First-principles data

1. FeNaAs2O6 in R3: PBEsol+DMFT (remark: not the ground state) largest lasting magnetic moment of any d shell in the paramagnetic regime 4.693 μ_B, maximum equal-time d-shell moment 4.722 μ_B